DFT results

We ran r2SCANh on Ba8CdZn15O24 [Fmm2, orthorhombic] and found that its theoretical VBM–CBM gap is 2.83 eV.
We ran r2SCAN+rVV10 on Sr2MnAs2 [Ibam, orthorhombic] and found that its crystallographic density Dx is 4.69 g/cc, its signed distance to the hull of all other phases (positive above) is -42 meV atom⁻¹ and its atomisation energy per atom is 3.88 eV/atom.
When Ba3AlO5 [Pnma, orthorhombic] is calculated with DFT-r2SCAN, the shear modulus μ is 32 GPa and the Young's modulus is 85 GPa.
When TlAs [P4/nmm, tetragonal] is calculated with r2SCAN+rVV10, the volume is 25.0 Å³ per atom.